At the rev-vdW-DF2 level, SiCl4 adsorbed on Mo(321) (remark: some starts fell apart, so it may be short-lived) shows a ΔE_ZPE,ads of 0 eV, a q_Bader(ads) of -0.24 e, a Δφ on adsorption at 1.11 nm² per adsorbate of -0.49 eV and a largest harmonic frequency of the adsorbed species of 576 1/cm.

According to rev-vdW-DF2, Ru(dmbd)(CO)3 adsorbed on Ru(10-11) (dmbd: 2,3-dimethylbutadiene) (remark: some starts fell apart, so it may be short-lived) has a ΔE_ZPE,ads of -0.12 eV, a q_Bader(ads) of -1.19 e, a Δφ on adsorption at 1.59 nm² per adsorbate of -0.48 eV and a largest harmonic frequency of the adsorbed species of 3106 1/cm.

According to rev-vdW-DF2, C6H6(ads) on Si-terminated TiSi2(111), C54 phase has a ΔE_ZPE,ads of 0.02 eV, a q_Bader(ads) of 0.02 e, a Δφ on adsorption at 1.36 nm² per adsorbate of -0.26 eV and a largest harmonic frequency of the adsorbed species of 3098 1/cm.